Computed values

## TaV₂C₂ (R3̄m, No. 166), on the lattice of HfV2C2
r2SCAN+SOC results
calculated Eg: 0.0 eV

## TaWMo₄ (Cmmm, No. 65), -3% biaxial strain in the (010) plane
HSE results
calculated Eg: 0.0 eV

## Sc₄HfTiIn₆ (I4/mmm, No. 139), +2.25% biaxial strain in the (001) plane
optB86b-vdW results
calculated Eg: 0.0 eV

## ZrPt₅Sb (P4/mmm, No. 123)
HSE results
calculated Eg: 0.0 eV